Calculated properties

DFT (r2SCAN) run on TiIr2Al (P4/mmm), neutral Ir vacancy, 32-atom cell finished: electronic density of states near the Fermi level (within about 0.4 eV) = 0.361 states/eV per atom
PW91 run on SnNi2Nb8Si (P422, no. 89) finished: electronic density of states near the Fermi level (within about 0.4 eV) = 0.866 states/eV per atom
GFN1-xTB (tight binding) run on WNbSSe3 (P3m1, no. 156), Se_S^× defect, cell size N_atoms = 24 (remark: doubtful: it relaxed to a cell whose proportions differ from the given one's by over 8%) finished: electronic density of states near the Fermi level (within about 0.4 eV) = 0.530 states/eV per atom
DFT-PBE run on PdSi (P213, no. 198), Sn_Si defect, 1 of 16 replaced finished: electronic density of states near the Fermi level (within about 0.4 eV) = 0.385 states/eV per atom
DFT (r2SCAN) run on InTi2N MAX phase, S_N defect, 1 of 8 replaced finished: electronic density of states near the Fermi level (within about 0.4 eV) = 0.525 states/eV per atom
DFT-PBEsol run on CuNiZn2Al8 (P422) finished: electronic density of states near the Fermi level (within about 0.4 eV) = 0.304 states/eV per atom, alloy formation enthalpy from the I422 parent compounds NiZnAl4 and CuZnAl4 = -7.072 meV/atom
DFT-PBE run on Ag3Cu4Al3 (P3m1) finished: electronic density of states near the Fermi level (within about 0.4 eV) = 0.252 states/eV per atom
DFT (r2SCAN) run on ordered Nb3Al0.5In0.5 (Pm-3, no. 200) finished: electronic density of states near the Fermi level (within about 0.4 eV) = 1.185 states/eV per atom
DFT (r2SCAN) run on AlMn2V (Fm-3m, no. 225), Ni_Al defect, 25% Ni doping (remark: doubtful) finished: electronic density of states near the Fermi level (within about 0.4 eV) = 0.420 states/eV per atom, spin polarization near the Fermi level = 31.45 %, total magnetization of the cell = 17.57 Bohr magnetons, max. atomic spin moment m_s = 3.348 Bohr magnetons
DFT-PBEsol run on In2AuNi (C2/m, no. 12), Pt_Ni defect (next to 2 Au, 6 In and 2 Ni), 11.1% Pt doping finished: electronic density of states near the Fermi level (within about 0.4 eV) = 0.399 states/eV per atom
DFT (r2SCAN) run on HfZrSi2 (Pmc21) finished: electronic density of states near the Fermi level (within about 0.4 eV) = 0.266 states/eV per atom
DFT (LDA) run on Ti2Te2P, B_P defect in a sheet, 25% B doping finished: electronic density of states near the Fermi level (within about 0.4 eV) = 0.548 states/eV per atom